[r2SCAN+SOC] chalcopyrite LISe, hole transport: thermopower S with 1e+18 carriers/cm³ at 900 K = 713 μV K⁻¹, thermopower S with 1e+19 carriers/cm³ at 900 K = 515 μV K⁻¹, thermopower S with 1e+20 carriers/cm³ at 900 K = 321 μV K⁻¹, thermopower S with 1e+21 carriers/cm³ at 900 K = 148 μV K⁻¹
[r2SCAN+U] PdCr2O6 in Pnnm: Pd phonon band center = 271 cm⁻¹, Cr phonon band center = 316 cm⁻¹, O phonon band center = 481 cm⁻¹
[HSE06+SOC] CuZn2AlSe4 in I-42m, free carriers (electrons): thermopower S with 1e+18 carriers/cm³ at 900 K = -396 μV K⁻¹, thermopower S with 1e+19 carriers/cm³ at 900 K = -208 μV K⁻¹, thermopower S with 1e+20 carriers/cm³ at 900 K = -72 μV K⁻¹
[r2SCAN] BiMg2AlO6 in R3: main Raman peak position = 660 cm⁻¹, area percentage of the strongest Raman peak = 63, Raman efficiency of the strongest peak = 1800 ×10⁻⁹ per cm per sr, Raman efficiency summed over all modes = 2900 ×10⁻⁹ per cm per sr, mean optical dielectric constant = 4.24